An H atom (neighbours In at 1.79 Å (which has 4 O), Zn at 1.99 Å (4 O); nearest O at 2.77 and 2.79 Å) at interstitial H (charge -1; as H on metal; nearest metals In at 1.8 Å, Zn at 2.0 Å, Ga at 2.9 Å, Ga at 3.0 Å and Ga at 3.2 Å) in amorphous InGaZnO₄ (a-InGaZnO₄) was studied in LAK on r2SCAN geometries (remark: such values missed their lab check, which had only other elements; a learned potential made the glass; usually not the lowest form at this charge; includes a lasting rearrangement of the glass), where its quadrupole coupling C_Q of ²H equals 0.062 MHz and its field-gradient asymmetry η equals 0.10.